Computed values

With r2SCAN+rVV10, we obtain for wz-Al0.67Sc0.33N with a cation-site Ga concentration of 8.33% (0 GPa, Al28Sc16Ga4N48 quasirandom supercell, single configuration) a mass density ρ of 3.619 g cm⁻³, an effective polar phonon frequency perpendicular to c of 604 cm⁻¹ and an effective polar phonon frequency along c of 487 cm⁻¹.
Calculations on wurtzite AlN co-doped with Li (16.7% of cation sites) and P (16.7% of cation sites) (0 GPa, Al32Li8P8N48 quasirandom supercell, single configuration) with r2SCAN+rVV10 yield a mass density ρ of 3.124 g cm⁻³, an effective polar phonon frequency perpendicular to c of 527 cm⁻¹ and an effective polar phonon frequency along c of 520 cm⁻¹.
With GGA-PBEsol, we obtain for randomly placed Ti vacancies in TiSi2 (space group Cmcm) (6.1 per 100 lattice sites, or 18% of the Ti sites) a ρ_calc of 3.89 g cm⁻³ and a relative volume difference from the pristine crystal with the same number of sites (uncertain by 0.5 percentage points or more) of -2.7 %.
With r2SCAN+rVV10, we obtain for Sc-doped tetragonal (P42/nmc) Hf0.5Zr0.5O2 with Sc on 6.25% of cation sites and compensating vacancies on 1.56% of O sites (0 GPa, Hf15Zr15Sc2O63 quasirandom supercell, single configuration) a mass density ρ of 8.066 g cm⁻³ and an effective polar-mode frequency of 182 cm⁻¹.
Calculations on Sr-doped tetragonal (P42/nmc) ZrO2 with Sr on 3.12% of cation sites and compensating vacancies on 1.56% of O sites (Zr31SrO63 SQS supercell, one configuration, matched to the polar phase's (001) plane at +1% biaxial strain, own lowest-energy orientation) with r2SCAN+rVV10 (remark: the tetragonal cell is distorted, and is tetragonal only on average) yield a mass density ρ of 5.871 g cm⁻³ and an effective polar-mode frequency of 174 cm⁻¹.
Calculations on Mg-doped m-HfO2 (P21/c), 6.25 cat% Mg, with 3.12% compensating O vacancies (Hf30Mg2O62 SQS supercell, one configuration, matched to the polar phase's (001) plane at +2% biaxial strain, own lowest-energy orientation) with r2SCAN+rVV10 yield a mass density ρ of 9.691 g cm⁻³ and an effective polar-mode frequency of 345 cm⁻¹.
With r2SCAN+rVV10, we obtain for Ce-doped tetragonal Hf0.5Zr0.5O2 (P42/nmc) with 6.25% of the cation sites substituted (Hf15Zr15Ce2O64 SQS supercell, one configuration, matched to the polar phase's (111) plane at +1% biaxial strain, own lowest-energy orientation) a mass density ρ of 8.158 g cm⁻³ and an effective polar-mode frequency of 152 cm⁻¹.
With GGA-PBEsol, we obtain for randomly placed P atoms on Mo sites in Mo (space group Im-3m) (12.0 per 100 lattice sites) a ρ_calc of 9.90 g cm⁻³ and a relative volume difference from the pristine crystal with the same number of sites (uncertain by 0.5 percentage points or more) of -2.8 %.